Calculated properties

crystal	space group	system	theory	remark	result
In6Te3Se2S	P1	-	r2SCAN	doubtful: it includes the strain energy of another functional's geometry	energy of mixing from In2TeSe and In2TeS in the Cm structure -0.316 meV/atom
YRhAuAg	Pmmm, orthorhombic	-	HSE06	-	formation energy -0.64 eV/atom
CsYSe$_{2}$	R$\bar{3}$m, rhombohedral	on the lattice of CsLaSe2	PBEsol	without LO-TO splitting	highest zone-center phonon frequency 176 cm-1
VMo$_{2}$W$_{3}$	P4/mmm, tetragonal	-	AM05	-	volume 15.0 Å³/atom